DFT results

Calculations on Cu7Zn (Fm-3m) with r2SCAN meta-GGA yield a D(E_F) of 0.30 per eV per atom.